r²SCAN run on NiW2C2 [Imm2, orthorhombic] (remark: the magnetic order is undecided) finished: magnetic moment = 0.12 μ_B/atom
PBEsol run on Hf2BeO4 [I4/mmm, tetragonal] finished: mass per unit volume = 10.95 g/cc, energy relative to the most stable decomposition products = 638 meV per atom, density of states at the Fermi energy = 0.49 per eV per atom